First-principles data

Crystal; Space group; Theory; Result
hexagonal V4GaC2P; P-6m2, hexagonal; r²SCAN; "unscreened plasma energy of free electrons 3.18 eV; least unscreened plasma energy over polarisations 1.96 eV; lowest plasmon 22.26 eV; sunlight absorbed by an opaque piece 46 %; daylight through a 10 nm film 21 %; width of hyperbolic range 0.00 eV"
Fe2Ni21B6; Fm-3m; r²SCAN; net magnetic moment 0.4 μB/atom